Calculated properties

Crystal & System & Theory & Remark & Donor ionization energy (+1/0) [eV] & (+1/-1) level relative to the valence band maximum [eV] & (+1/0) level relative to the valence band maximum [eV] \\
\hline
N occupying the oxygen site in a-InGaZnO$_{4}$ & O site with Ga–O = 1.83 Å and Zn–O = 1.93, 1.96 Å before defect formation & HSE06 (relaxed in HSE06) & a learned potential made the glass; not checked against measurements, and a related check on crystals missed; one site in one model; includes a lasting rearrangement of the glass & 1.47 & 1.56 & 1.17 \\